DFT results

[r2SCAN+rVV10] AgCs2SbI6 (space group No. 164): magnetic moment = 0.00 μB per atom
[GGA-PBE] Sn3CuBa (space group No. 107): magnetic moment = 0.00 μB per atom